Computed values

bare Cu(111), SiH3(NSi2H6) adsorbed, 0.88 nm² cell by transition-state theory on r²SCAN+rVV10 -> Arrhenius activation energy of molecular desorption (250 °C) 1.38 eV, log10 of the prefactor of molecular desorption in s⁻¹ (250 °C) 19.1, log10 of the rate constant of molecular desorption in s⁻¹ (150 °C) 2.7, log10 of the rate constant of molecular desorption in s⁻¹ (250 °C) 5.8, log10 of the rate constant of molecular desorption in s⁻¹ (350 °C) 7.9, log10 of the rate constant of molecular desorption in s⁻¹ (450 °C) 9.4
amorphous MoO3 with 4.1 OH per nm² (a model of molybdenum's native oxide), ethanol adsorbed, 1.46 nm² cell by transition-state theory on r²SCAN+rVV10 (remark: not checked against measurements; one patch of a glass that a learned potential made) -> Arrhenius activation energy of molecular desorption (250 °C) 1.05 eV, log10 of the prefactor of molecular desorption in s⁻¹ (250 °C) 17.1, log10 of the rate constant of molecular desorption in s⁻¹ (150 °C) 4.5, log10 of the rate constant of molecular desorption in s⁻¹ (250 °C) 6.9, log10 of the rate constant of molecular desorption in s⁻¹ (350 °C) 8.5, log10 of the rate constant of molecular desorption in s⁻¹ (450 °C) 9.7
TiN(100) (clean surface), methoxo(methyl)bis(methylcyclopentadienyl)hafnium adsorbed, 1.16 nm² cell by transition-state theory on optB88-vdW//r²SCAN+rVV10 (remark: not checked against measurements) -> Arrhenius activation energy of molecular desorption (250 °C) 1.25 eV, log10 of the rate constant of molecular desorption in s⁻¹ (150 °C) 5.5, log10 of the rate constant of molecular desorption in s⁻¹ (250 °C) 8.4, log10 of the rate constant of molecular desorption in s⁻¹ (350 °C) 10.3, log10 of the rate constant of molecular desorption in s⁻¹ (450 °C) 11.7
amorphous Al2O3 with 7.2 OH per 100 Å² of surface, MoO2Cl2 adsorbed on a full inhibitor layer of isopropanol (bound by iPrOH + OH* → C3H7O* + H2O; 3.6 per nm²), less one molecule per cell,, 1.11 nm² cell by transition-state theory on optB88-vdW//r²SCAN+rVV10 (remark: not checked against measurements; one patch of a glass that a learned potential made; the slab has a lower form; with estimated vibrations) -> Arrhenius activation energy of molecular desorption (400 °C) 1.25 eV, log10 of the rate constant of molecular desorption in s⁻¹ (250 °C) 5.9, log10 of the rate constant of molecular desorption in s⁻¹ (400 °C) 8.6, log10 of the rate constant of molecular desorption in s⁻¹ (550 °C) 10.3